Ba$_{2}$EuRuO$_{6}$ (C2/m); r2SCAN; magnetic moment 0.00 μB per atom
O3-NaCrO$_{2}$; r2SCAN+U; electron DOS effective mass 3.1 m_0; effective density of states at the conduction band edge at room temperature 1.4e+20 cm^-3; energy distance to the next-lowest conduction band with the same spin orientation 0.00 eV; m$_{h}$ 3.8 m_0; m$_{dh}$* 4.9 m_0; VB effective density of states at room temperature 2.7e+20 cm^-3
ZrCrAl$_{4}$ (Pmma); r2SCAN; zirconium electric field gradient (V$_{zz}$) 5.73 ×10²¹ V/m²; EFG asymmetry parameter η at the Zr site 0.93; magnitude of the Zr quadrupole coupling constant 24.4 MHz; highest-frequency Zr NQR line 6.52 MHz; chromium electric field gradient (V$_{zz}$) 0.36 ×10²¹ V/m²; EFG asymmetry parameter η at the Cr site 0.62
double perovskite Sr$_{2}$GdRuO$_{6}$; r2SCAN; electron DOS effective mass 1.9 m_0; effective density of states at the conduction band edge at room temperature 6.4e+19 cm^-3; energy distance to the next-lowest conduction band with the same spin orientation 0.36 eV; m$_{h}$ 3.3 m_0; m$_{dh}$* 3.8 m_0; VB effective density of states at room temperature 1.9e+20 cm^-3
KAu$_{4}$In$_{2}$ (I4/mcm); r2SCAN; number of electrons in occupied 3p states per K atom 6.0; occupied K 3p band center relative to the Fermi level -14.79 eV; number of electrons in occupied 5d states per Au atom 9.7; occupied Au 5d band center relative to the Fermi level -4.61 eV; number of electrons in occupied 5s states per In atom 1.4; occupied In 5s band center relative to the Fermi level -5.77 eV
Ba5Pt2In (Immm); r2SCAN; indium electric field gradient (V$_{zz}$) 9.63 ×10²¹ V/m²; EFG asymmetry parameter η at the In site 0.87; magnitude of the In quadrupole coupling constant 180 MHz; highest-frequency In NQR line 28.0 MHz
TaNb$_{2}$ (Cmmm); r2SCAN; bare intraband plasma frequency ħω_p 7.88 eV; minimum principal-axis bare plasma energy ħω_p,min 7.43 eV; lowest plasmon energy ħω_pl 11.15 eV; −Re(ε)/Im(ε) at a wavelength of 633 nm 0.20; solar absorptance of an opaque sample 31 %; daylight transmission at 10 nm thickness 29 %
Mg$_{8}$InGa$_{2}$ (C2/m); r2SCAN; R(450 nm) 81 %; R(550 nm) 79 %; R(633 nm) 76 %; R(650 nm) 75 %
La8CoRhAu2 (P2/m); r2SCAN; N(E$_{F}$) 1.09 per eV per atom
La$_{6}$CuTe$_{5}$ (C2/m); r2SCAN+rVV10; E$_{f}$ -1.54 eV per atom
V$_{2}$O$_{3}$F (Amm2); HSE06; calculated minimum vertical gap between the valence and conduction bands 2.10 eV
Mn$_{2}$AuC (R$\bar{3}$m); r2SCAN; average atomic basin volume of manganese from Bader analysis 9.5 Å^3; average atomic basin volume of gold from Bader analysis 20.1 Å^3; average atomic basin volume of carbon from Bader analysis 10.0 Å^3
GdMoO$_{5}$ (P2$_{1}$/c); r2SCAN; bulk modulus divided by modulus of rigidity 2.49; v$_{l}$ 4.57 km/s; S-wave velocity V$_{S}$ 2.34 km/s; average elastic wave velocity v$_{m}$ 2.62 km/s; characteristic Debye temperature Θ 317 K; amorphous limit of the lattice thermal conductivity 0.85 W/m-K
AgMnS$_4$Sn (No. 74); r2SCAN; magnitude of the spin contribution to the manganese magnetic moment in the presence of SOC 3.72 Bohr magnetons
HoAlF6 (Fm-3m); r2SCAN; electron DOS effective mass 0.61 m_0; effective density of states at the conduction band edge at room temperature 1.2e+19 cm^-3; energy separation between the two lowest conduction bands 1.29 eV; m$_{h}$ 4.4 m_0; m$_{dh}$* 19 m_0; VB effective density of states at room temperature 2.1e+21 cm^-3
LaCr$_{2}$C$_{2}$ (Fddd); r2SCAN; E$_{f}$ -0.11 eV per atom